r2SCAN on r2SCAN+rVV10 geometries gives a surface O atom (bonded to 4 Al; 2.3 Å below the surface's top heavy atom; one of 10 alike) of hydroxylated α-Al2O3(1-102) surface with 4.1 terminal and 4.1 bridging OH groups per nm² an O Bader charge (ground state) of -1.66 e, a Bader charge of O with the core hole (hole charge included) of -0.96 e and a full span of initial-state O 1s XPS shifts within the set of like atoms (highest − lowest) of 0.17 eV. DFT-r2SCAN predicts that the complex formed by a Zr-for-Si substitution and interstitial Li (Zr_Si–Li_i) in alpha-quartz silicon dioxide (space group P3221) (net charge +1 e) has a mean Bader charge on 2 O atoms at 1.4 Å from the defect centre of -1.48 e, a mean Bader charge on 2 Si atoms at 2.8 Å from the defect centre of 3.22 e, a QTAIM charge of a single O atom 2.9 Å away from the defect centre of -1.43 e, a QTAIM charge of a single O atom 3.0 Å away from the defect centre of -1.43 e, a mean Bader charge on 2 O atoms at 3.2 Å from the defect centre of -1.63 e and a mean Bader charge on 2 O atoms at 3.6 Å from the defect centre of -1.62 e. r2SCAN on r2SCAN+rVV10 geometries predicts that a surface O atom (bonded to Hf, and to Cl of the adsorbate; 1.2 Å above the adsorbate-free surface's top heavy atom) beside reacted ClF3 (split into ClF (on O) and 2 × F (on Hf)) on clean (-111)-oriented monoclinic HfO2 surface (adsorption density 0.76 nm⁻²) (remark: other products may be lower; less sure, as electrons probably drifted into a level that the hole pulls down) has a Bader charge of O with the core hole (hole charge included) of -0.52 e. DFT-r2SCAN predicts that the complex formed by an Al-for-Zr substitution and interstitial H (Al_Zr–H_i) in hafnium zirconate (HfZrO4) (space group Pc) (polar orthorhombic phase, alternating Hf/Zr (001) layers, charge state 0) has a QTAIM charge of a single O atom 1.1 Å away from the defect centre of -1.45 e, a QTAIM charge of a single O atom 2.0 Å away from the defect centre of -1.42 e, a QTAIM charge of a single O atom 2.2 Å away from the defect centre of -1.29 e, a QTAIM charge of a single O atom 2.3 Å away from the defect centre of -1.42 e, a QTAIM charge of a single O atom 2.4 Å away from the defect centre of -1.40 e and a QTAIM charge of a single O atom 2.5 Å away from the defect centre of -1.41 e.